Simulation summary

At the DFT (r2SCAN) level, orthorhombic PbAl<sub>2</sub>S<sub>4</sub> (space group Cccm) (at 300 K) shows a frequency below which phonons contribute 50% of κ<sub>L</sub> of 179 cm-1 and a frequency below which phonons contribute 90% of κ<sub>L</sub> of 319 cm-1. At the r2SCAN+rVV10 level, tetragonal Ga<sub>2</sub>AlSb<sub>3</sub> (space group I-4m2) shows a highest lattice vibrational frequency of 341 cm-1, a highest LO phonon frequency at Γ of 341 cm-1, an average phonon frequency ⟨ω⟩ of 165 cm-1, a Debye temperature θ<sub>D</sub> from the average phonon frequency of 317 K, a largest phonon band gap of 67 cm-1 and a zero-point vibrational energy of 30.7 meV/atom. According to DFT (r2SCAN), Al5As3S3 (space group Pmm2) has a powder SHG coefficient of 11.0 pm/V, a max. d<sub>SHG</sub> (all polarizations parallel) of 16.0 pm/V and a nonlinear optical Miller delta δ<sub>M</sub> of 0.086 pm/V. At the DFT (r2SCAN) level, monoclinic SrGaTaO<sub>5</sub> (space group C2/c) shows an rms atomic displacement of strontium per Cartesian direction at 298 K of 0.101 Å, an rms atomic displacement of gallium per Cartesian direction at 298 K of 0.069 Å, an rms atomic displacement of tantalum per Cartesian direction at 298 K of 0.064 Å and an rms atomic displacement of oxygen per Cartesian direction at 298 K of 0.089 Å. According to r2SCAN with spin–orbit coupling, p-type transport in monoclinic AsSeS (space group C2/m) (remark: The undoped crystal's own electrons and holes change the coefficient by 10 μV/K or more up to 10¹⁹ per cm³ at 600 K and up to 10²⁰ at 900 K, and the second set's often at heavier doping and lower temperature too. Those values, of which some even have their sign reversed, hang on the gap, and on giving electrons and holes the same relaxation time. r2SCAN usually makes a gap too narrow. HSE06 gives these bands a gap of 0.69 eV) has a (PF/τ)_max (300 K) of 38 ×10¹⁰ W/(m K² s), a (PF/τ)_max (600 K) of 86 ×10¹⁰ W/(m K² s) and a (PF/τ)_max (900 K) of 110 ×10¹⁰ W/(m K² s). According to HSE06 with spin–orbit coupling, electrons in LaYO2Se (space group P21/m) has a (PF/τ)_max (300 K) of 7.8 ×10¹⁰ W/(m K² s), a (PF/τ)_max (600 K) of 24 ×10¹⁰ W/(m K² s) and a (PF/τ)_max (900 K) of 42 ×10¹⁰ W/(m K² s). At the DFT (r2SCAN) level, YPd2Ge2 (space group I4/mmm) shows an unscreened plasma frequency of 5.5 eV, a square root of the mean-square Fermi velocity of 0.68 ×10⁶ m/s, a sum of the spin-up and spin-down DOS at the Fermi energy of 0.45 per eV per atom, an electron-phonon interaction constant λ<sub>el</sub>-ph of 0.51, a transport EPC parameter of 0.54 and a phonon energy at 50% of the integrated transport EPC strength λ<sub>tr</sub> of 11 meV. According to DFT (r2SCAN), rhombohedral MgCdTeSe (space group R3m) has a temperature derivative of the valence band maximum energy at 300 K without thermal expansion of 0.29 meV/K, a zero-point renormalization of the valence band maximum at fixed lattice parameters of 40 meV and a valence band edge shift at 300 K (fixed lattice) of 111 meV.